Computed values

| Formula | System | Theory | Remark | Isotropic C-13 hyperfine coupling of the atom with the most spin (charge state 0) [MHz] |
|---|---|---|---|---|
| substitutional aluminum on the silicon site in the vicinity of the polar-face 4H-SiC/SiO₂ interface | 3.2 Å from interface 1 toward the 4H-SiC bulk, Si face (0001) of 4H-SiC in contact with SiO₂, C-coordinated site, CN = 4 | HSE06 hybrid DFT | one site in one model; a charge may be bound only by the small cell; this method missed its lab check | 14.1 |